## gas-phase reaction CoF3 → CoF2 + F
PBE0-D3(BJ) results
bond strength as the dissociation enthalpy at T = 298 K: 286.5 kJ/mol
reaction entropy at a temperature of 298 K and a pressure of 1 bar: 111 J/(mol K)

## gas-phase dissociative attachment (e + BH2(OH) → OH⁻ + BH2)
PBE0-D3(BJ)//ωB97X-D3(BJ) results
remark: not checked against measurements
thermochemical onset at 0 K: 4.76 eV

## interstitial H in amorphous In-Zn oxide (In:Zn = 2:1), 168-atom sample no. 5
r²SCAN results
remark: a learned potential made the glass; not checked against measurements; the RPA puts such levels lower in energy
position of the (+1/-1) defect level below the bottom of the conduction band (energetically most favourable site for each charge, hydride centres only at -1): -1.25 eV

## Si/Ce co-doped tetragonal ZrO2 (P42/nmc) with 6.25% Si and 6.25% Ce on the cation sites, stress-free, one quasi-random Zr28Si2Ce2O64 cell
GGA-PBEsol results
remark: the same calculation in r2SCAN+rVV10 missed its lab check; the cell is held, and may deform if free
mean static relative permittivity at constant strain: 34.5
smallest principal static relative permittivity, strain-clamped: 33.0
intermediate principal low-frequency dielectric constant at constant strain, ionic plus electronic: 33.0
largest principal static dielectric constant at fixed strain: 37.4

## wurtzite Al0.67Sc0.33N with La on 8.33% of the cation sites, (0001) film at 0% biaxial strain, one quasi-random Al28Sc16La4N48 cell, uniform polarization reversal through the layered hexagonal structure
r²SCAN+rVV10 results
remark: this method missed its lab check; real films switch at far lower fields
Ec (intrinsic, max. path slope, forward): 26.6 MV/cm
backward intrinsic coercive field (maximum-slope estimate from the switching path): 27.0 MV/cm

## orthorhombic LaPt (space group Cmcm)
HSE results
remark: not checked against measurements
specific Sharvin conductance, (001) plane: 0.764 ×10¹⁵ S/m²
specific Sharvin conductance, (100) plane: 0.596 ×10¹⁵ S/m²
specific Sharvin conductance, (010) plane: 0.515 ×10¹⁵ S/m²
specific Sharvin conductance, (110) plane: 0.605 ×10¹⁵ S/m²
specific Sharvin conductance, (101) plane: 0.714 ×10¹⁵ S/m²
specific Sharvin conductance, (011) plane: 0.730 ×10¹⁵ S/m²

## the gas-phase reaction Zn(iBu)Cl → ZnHCl + Me2C=CH2
ωB97M(2)//PBE0-D3(BJ) results
remark: not checked against measurements
single-step enthalpy barrier at 298 K: 197.8 kJ/mol

## gas-phase ion-pair formation e⁻ + Rh(dmae)2 → Rh(dmae)⁻ + dmae⁺ (rearranged) + e⁻, dmae: 2-dimethylaminoethoxo
r²SCAN-D4//ωB97X-D3(BJ) results
remark: not checked against measurements; a ground state's spin is unsure
thermochemical onset at 0 K: 9.44 eV

## Ge–Ge scission by HCl in aqueous media (germanium modeled as the GeH2(GeH3)–GeH3 cluster), 3 further explicit waters, etchant at 1 mol/L, its parts already together, direct path with no adduct
PBE0-D3(BJ)/SMD//B3LYP-D4 results
remark: this method missed its lab check
ΔG(separated reactants → reactant complex) at 25 °C: 24.7 kJ/mol
ΔG‡ relative to separated reactants (Ge-Cl forming, Ge-Ge breaking, 2 H transfers, 25 °C): 143.9 kJ/mol
Gibbs energy ΔG of the post-reactive complex relative to the reactants at infinite separation (25 °C): 32.2 kJ/mol

## α-quartz SiO2 (space group P3221), interstitial Si, net spin 0 μB at charge +2 and 1 μB at charge +1, in a metastable form at charge +2
HISS results
remark: one vibration describes it poorly; the carrier changes its orbital on the way; such barriers missed their lab check, and real ones can be far lower
activation barrier for capture of an electron at charge +2, Marcus model: 0.35 eV
classical barrier to hole trapping by the defect in charge state +1, from configuration-coordinate curves: 1.35 eV
nonradiative hole capture barrier in the Marcus approximation, charge state +1 before capture: 0.31 eV

## gas-phase dissociation FeCpCl(CO)2 → FeCl(CO)2 + Cp
ωB97M-V//ωB97X-D3(BJ) results
remark: not checked against measurements; a ground state's spin is unsure
BDE at 0 K: 2.63 eV

## wurtzite ZnO (space group P63mc), Na on Zn's site next to a vacancy of O, charge +1
r²SCAN results
QTAIM charge of a single O atom 2.6 Å away from the defect centre: -1.29 e
mean Bader charge on 2 O atoms at 2.7 Å from the defect centre: -1.29 e
mean Bader charge on 2 Zn atoms at 2.9 Å from the defect centre: 1.19 e
QTAIM charge of a single Zn atom 3.0 Å away from the defect centre: 1.21 e
QTAIM charge of a single O atom 3.1 Å away from the defect centre: -1.27 e
QTAIM charge of a single Zn atom 3.1 Å away from the defect centre: 1.27 e

## bond scission of adsorbed SiH(CH3)3 that gives Si(CH3)3* and H* on cobalt (0001)
RPBE//rev-vdW-DF2 results
remark: not checked against measurements
surface reaction energy ΔE, each adsorbate in its own cell: -0.48 eV

## m-ZrO2, nearest-neighbor Ge_{Zr}–C_{O} pair, charge +2, on the O site with 3 Zr at 2.05 to 2.16 Å, atom: C with 2 O at 1.28 to 1.29 Å and 1 Ge at 1.94 Å, part of the defect
r²SCAN ΔSCF results
remark: such values missed their lab check
initial-state contribution to the C 1s core-level shift relative to interstitial C in charge state +4: -2.71 eV

## the first transition state in the aqueous cleavage of the Si-N bond of Si(OSiH3)3-NHSiH3 (a cluster model of silicon oxynitride) by water, 3 further explicit waters, in pure water, associative path; at this point: Si-O forms
ωB97M-V/SMD//B3LYP-D4 results
Si–N(leaving group) Wiberg bond index: 0.76
central Si atomic charge (IAO): 1.83 e
net atomic charge of the leaving N from IAO population analysis: -1.16 e
Si-O WBO (bond being formed): 0.23

## gas-phase reaction VOCl3 → VCl3 + O
ωB97M(2)//PBE0-D3(BJ) results
remark: not checked against measurements
bond strength as the dissociation enthalpy at T = 298 K: 615.1 kJ/mol

## hexagonal Nb3S4 (space group P6_3/m), r2SCAN structure
HSE06 + Boltzmann transport with a constant mean free path results
remark: not checked against measurements
three-axis average of the transverse orbital MR at a field-mean free path product of 100 T nm: 1.7 %
three-axis average of the transverse orbital MR at a field-mean free path product of 1000 T nm: 83 %
orbital magnetoresistance with field parallel to current (average of three axes, B times mean free path = 100 T nm): 0.93 %
orbital magnetoresistance with field parallel to current (average of three axes, B times mean free path = 1000 T nm): 35 %

## CH3C(CH3)NCCH3* → CH3C(CH2)NCCH3* + H* on the Al-terminated θ-CuAl2(001) surface
optB88-vdW//rev-vdW-DF2 results
remark: the same calculation in rev-vdW-DF2 missed its lab check
reaction barrier measured from the adsorbed reactant: 0.98 eV

## Σ9 (552)/(-1-12)[1-10] asymmetric tilt grain boundary in bcc W
LAK + Landauer transport results
remark: the same calculation in r2SCAN missed its lab check
resistance-area product: 1.97 fΩ m²
mean electron reflection probability for incidence from the (552) grain: 58.5 %
mean electron reflection probability for incidence from the (-1-12) grain: 59.2 %
Landauer conductance per unit cross-sectional area: 0.2985 ×10¹⁵ S/m²

## the gas-phase reaction Sn(OiPr)4 → Sn(OiPr)3 + OiPr
a collision-limit estimate on ωB97M(2)//PBE0-D3(BJ) results
remark: not checked against measurements
log10 of the upper limit to the high-pressure-limit rate constant (s⁻¹) at 200 °C: -15.8
log10 of the upper limit to the high-pressure-limit rate constant (s⁻¹) at 300 °C: -9.4
log10 of the upper limit to the high-pressure-limit rate constant (s⁻¹) at 400 °C: -4.9

## bulk CoCl2 (space group R-3m), etch reaction CoCl2(s) + HI(g) → CoClI(g) + HCl(g)
ωB97M-V//r²SCAN+rVV10 results
remark: only r2SCAN+rVV10 has a lab check's verdict
overall reaction energy, normalized per atom removed: 2.22 eV

## a-InGaZnO (In:Ga:Zn = 10:1:1), O atom (bonded to 2 In and 1 Ga; 3.17 Å from the defect) at an O vacancy (charge 0; the missing O was bonded to 3 In; nearest metals In at 1.3 Å, In at 1.9 Å, In at 2.5 Å, In at 3.6 Å and In at 3.6 Å)
HSE06 on r²SCAN geometries results
remark: such values missed their lab check; a learned potential made the glass; includes a lasting rearrangement of the glass
nuclear quadrupole coupling constant C_Q of ¹⁷O: 5.69 MHz

## Br substituting for one Si atom at a depth of 5.0 Å in Ni/Si-terminated NiSi(010), axes b < a < c
rev-vdW-DF2 results
remark: this method missed its lab check on pure metals
Br_Si defect formation energy with chemical potentials fixed by gas-phase HBr minus ½ H2 for Br and the elemental solid for Si: 3.10 eV

## amorphous MoO3 with 4.1 OH/nm² (model of the native oxide on Mo), reaction Ru(tmm)(CO)3 → Ru(tmm)(CO)2* + CO (Ru(tmm)(CO)3 = tricarbonyl(trimethylenemethane)ruthenium), 1.46 nm² cell
r²SCAN+rVV10 results
remark: this method missed its lab check on barriers; a lower path may exist; its electronic state is in doubt; may be too low, as electrons probably enter the slab's coarsely sampled conduction band; one patch of a glass that a learned potential made
transition-state energy relative to the adsorbed state: 1.92 eV
TS energy relative to separated reactants: 1.15 eV

## Se-site P in free-standing 1T-ZrSe2 single layer
r²SCAN+rVV10 results
remark: depends on the cell's size; one charge is never the lowest in HSE06 (negative U); such values missed their lab check
(+/0) defect level above the top of the valence band: -0.17 eV
(+/0) defect level below the bottom of the conduction band: 1.01 eV
vacuum-referenced (+1/0) charge transition level: -6.16 eV

## hydroxylated β-Ga2O3(010), with 5.8 terminal OH and 5.8 bridging OH per nm², C atom (in C2H5S; bonded to 3 H and C) of the adsorbed product of the step OH* + EtSH → SEt* + H2O, coverage 0.73 per nm²
r²SCAN ΔSCF on r²SCAN+rVV10 geometries results
remark: its lab check passed, but had no case like this; the product may have lower forms
C 1s BE (vs. E_vac of the adsorbate-free surface, one-point calibration to experiment): 289.83 eV

## a-InGaZnO (In:Ga:Zn = 1:3:2), O atom (neighbours Ga at 1.88 Å (which has 3 O), Ga at 2.01 Å (4 O), Zn at 2.07 Å (5 O), In at 2.30 Å (5 O); 2.92 Å from the defect) at an O vacancy (charge +1; the missing O was bonded to 2 Ga and 1 Zn; nearest metals Ga at 1.7 Å, Ga at 1.8 Å, Zn at 2.0 Å, Ga at 2.7 Å and Zn at 3.4 Å)
LAK on r²SCAN geometries results
remark: not checked against measurements; a learned potential made the glass; this form is never the stable one in HSE06
isotropic component of the ¹⁷O hyperfine tensor: -50.4 MHz
¹⁷O hyperfine tensor eigenvalue closest to zero: -38.9 MHz
intermediate-magnitude principal component of the oxygen-17 hyperfine interaction: -39.2 MHz
¹⁷O hyperfine principal value (largest in magnitude): -73.1 MHz

## c-In2O3, Pd_{In}, on the 8a site with 6 O neighbours at a mean 2.18 Å
r²SCAN results
remark: the spin is unsure
number of singly occupied orbitals in the +1 charge state: 0.0
number of singly occupied orbitals in the 0 charge state: 1

## tetragonal P42/nmc HfO2 with Nd substituting 6.25% of the cation sites and charge-compensating vacancies on 1.56% of the O sites, clamped to the polar phase's (111) plane at +2% biaxial strain, in its own lowest orientation, one quasi-random Hf30Nd2O63 cell
GGA-PBEsol results
remark: not checked against measurements; the tetragonal cell is distorted, and is tetragonal only on average
smallest of the three pseudocubic lattice parameters: 5.108 Å
pseudocubic lattice parameter bpc, with apc ≤ bpc ≤ cpc: 5.154 Å
long-axis lattice parameter of the pseudocubic cell: 5.175 Å

## amorphous InGaZnO4 (cooled at 3 K/ps), O atom (bonded to 1 In, 2 Ga and 1 Zn; 2.74 Å from the defect) at an O vacancy (charge 0; the missing O was bonded to 1 In, 1 Ga and 2 Zn; nearest metals Ga at 1.6 Å, Zn at 1.9 Å, Zn at 2.5 Å, In at 2.5 Å and Ga at 3.5 Å)
LAK on r²SCAN geometries results
remark: such values missed their lab check; a learned potential made the glass
nuclear quadrupole coupling constant C_Q of ¹⁷O: -3.44 MHz

## gas-phase dissociative ionization e⁻ + SnMe3(NSi2H6) → SnMe2(NSi2H6) + CH3⁺ + 2 e⁻
B2GP-PLYP-D3(BJ)//ωB97X-D3(BJ) results
remark: not checked against measurements
thermochemical onset at 0 K: 12.68 eV

## surface step CCHCH2CCCH2CH2CO* + O* → CCHCHCCCH2CH2CO* + OH* on the (0001) face of ruthenium
rev-vdW-DF2 results
remark: not checked against measurements
surface reaction energy ΔE, each adsorbate in its own cell: 0.52 eV